Simulation summary

compound & case & functional & remark & result \\
\hline
(101)-oriented α-cristobalite SiO₂ with 4.9 single surface silanol groups per square nanometer & etch step (*O)2SnF2 + H2O(g) → (*O)SnF2(OH) + *OH (H2O breaking the Sn-O back bond; once the site has reacted with 1 HF; Sn in place of the reacting Si atom; the site also has a dative bond to *OH), cell area 1.63 nm² & r2SCAN+rVV10 & the saddle covers only part of the step; charges from the smooth valence density & atoms-in-molecules charge on the reacting tin atom in the transition structure 2.68 e; atoms-in-molecules charge on the reacting hydrogen atom in the transition structure 0.64 e \\
clean rutile SnO₂(110) surface & etch step CH3Cl(g) → CH3 (on 1 O) + Cl (on 1 Sn) (CH3Cl breaking its C-Cl bond), cell area 1.29 nm² & r2SCAN+rVV10 & sensitive to the slab's thickness; charges from the smooth valence density & atoms-in-molecules charge on the reacting tin atom in the transition structure 2.48 e; atoms-in-molecules charge on the reacting oxygen atom in the transition structure -1.14 e; atoms-in-molecules charge on the reacting carbon atom in the transition structure -0.01 e; atoms-in-molecules charge on the reacting chlorine atom in the transition structure -0.44 e \\